First-principles data

| Formula | Space group | System | Theory | Remark | Isotropic ⁹¹Zr hyperfine coupling a [MHz] |
|---|---|---|---|---|---|
| monoclinic ZrO2 | P2_1/c, no. 14 | H_{i}-C_{O} associate, charge 0, spin 1/2, on the O site with 3 Zr at a mean 2.09 Å, about C1 symmetry, nucleus: Zr with 6 O at 2.10 to 2.24 Å, 1 C at 2.21 Å and 1 H at 2.25 Å, 2.21 Å from the atom with the most spin | r²SCAN on HSE06 geometries | this charge is never the stable one; the isotropic part is numerically unsure by about 3 MHz; the isotropic part lacks core polarization; in a test radical the isotropic part was over 25% off the all-electron value | -17.7 |
| HfZrO4 | Pc | vacancy of O next to a vacancy of O, polar orthorhombic phase, Hf and Zr in alternate (001) planes, charge +1, spin 1/2, on the O site with 1 Hf and 2 Zr at a mean 2.11 Å and the O site with 2 Hf and 2 Zr at a mean 2.19 Å, about C1 symmetry, nucleus: Zr with 5 O at 2.03 to 2.29 Å, 3.93 Å from the atom with the most spin | DD-PBE0 on HSE06 geometries | the isotropic part is numerically unsure by about 3 MHz; the isotropic part lacks core polarization | -19.7 |